Simulation summary

PBE run on Ta2TiVC4 (space group Pmmm), +1.6% equibiaxial strain in (010), other strain components zero finished: density of states within about 0.2 eV of the Fermi level = 0.389 states/eV per atom
RPBE run on B2 AuZn finished: Poisson's ratio (Hill average) = 0.418
PBEsol run on Mo2RuCu (space group P4mm) finished: volume = 14.0 Å³ per atom
LDA run on MgSnO3 (space group R32), +1.2% uniaxial strain parallel to [11-20] finished: calculated band gap = 2.35 eV [experiment: MgSnO3 (phase not stated): optical gap 3.38 eV (film, direct allowed, spray-deposited from 1:1 Mg:Sn solution, annealed at 500 C, Tauc plot)]
SCAN run on TiTaNbC3 (space group P-3m1), P-3m1 chemical order, 33% hetero-pairs (remark: doubtful: it includes the strain energy of another functional's geometry) finished: energy of formation = -0.80 eV per atom
rev-vdW-DF2+U run on SrMnSb2 (space group I-4m2), at 8 GPa finished: net moment = 0.00 μB per atom
r²SCAN+rVV10 run on WMo3SeTe7 (space group Pm) finished: lattice constant a = 6.250 Å, lattice constant b = 3.471 Å, lattice constant c = 14.16 Å, density = 7.806 g/cm³, mean distance to the nearest neighbour = 2.716 Å, β of the conventional cell = 91.60 °
LDA run on K3PCl6 (space group Fm-3m) finished: calculated band gap = 2.88 eV
PBEsol run on CrGe2S3 (space group Immm), -1.2% uniaxial strain parallel to [001] finished: lattice constant a = 3.701 Å, lattice constant b = 5.228 Å, lattice constant c = 10.94 Å, density = 4.605 g/cm³, mean distance to the nearest neighbour = 2.544 Å, shortest distance from Ge to its first shell of neighbours = 2.599 Å
PBEsol run on Bi2NClI2 (space group P-4m2) finished: energy of formation = 0.27 eV per atom
r2SCAN run on In7P4As3 (space group Cm), biaxially strained by +2.4% in the (001) plane finished: calculated band gap = 0.35 eV
PBE run on ordered Cd0.5Zn0.5Te (space group R3m), biaxially strained by -2% in the (0001) plane finished: calculated smallest direct gap = 0.616 eV
PBE run on AgInBi2 (space group Immm), biaxially strained by -2% in the (001) plane finished: density of states within about 0.2 eV of the Fermi level = 0.473 states/eV per atom, mean Fermi velocity = 9.112 10⁵ m/s, mean in-plane stress, positive in tension = -1.216 GPa
PBE run on TiSiO4 (space group F-43m), +1.5% equibiaxial strain in (001), other strain components zero finished: mean distance to the nearest neighbour = 1.678 Å, shortest distance from Ti to its first shell of neighbours = 1.829 Å, longest distance from Ti to its first shell of neighbours = 1.829 Å
PBEsol+D3(BJ) run on 2H-CuGaO2 finished: lowest optical phonon at the zone centre (negative if imaginary) = 46.44 cm⁻¹
PBE run on WMo2 (space group Fmmm) finished: longest distance from Mo to its first shell of neighbours = 2.750 Å
PBEsol run on Ga2Al2GeO8 (space group C2/m), +2% uniaxial strain along [001], other dimensions held finished: energy relative to the unstrained cell = 4.121 meV/atom, uniaxial stress, positive in tension = 6.681 GPa
HSE06@PBE run on K2TaSbO6 (space group R-3), keeping the Ag2TaSbO6 lattice finished: calculated smallest direct gap = 4.869 eV
LDA run on InGaAsSb (space group R3m), +3% equibiaxial strain in (0001), other strain components zero finished: density of states within about 0.2 eV of the Fermi level = 0.108 states/eV per atom, mean in-plane stress, positive in tension = 3.215 GPa
SevenNet-0+D3(BJ) (machine-learned potential) run on Ca2NH (space group P-3m1) finished: bulk modulus = 53 GPa
PET-OMAD-S (machine-learned potential) run on ordered CsCl0.5Br0.5 (space group P4mm) finished: volume = 35.8 Å³ per atom
HSE06@PBE run on NaCl-type NaBr, biaxially strained by -3.6% in the (001) plane finished: calculated smallest direct gap = 5.481 eV [experiment: unstrained NaBr (NaCl structure, Fm-3m): band gap 7.5 eV (approximate value)]
PET-OMat-S (machine-learned potential) run on Ge3Si2C (space group P3m1) finished: bulk modulus = 82 GPa
PET-OMat-S (machine-learned potential) run on RbLi2CaSe4 (space group I4mm) finished: bulk modulus = 33 GPa